## Be₂SSe in I4̄2d, pressurized to 10 GPa
DFT-r2SCAN results
volume: 14.4 Å³/atom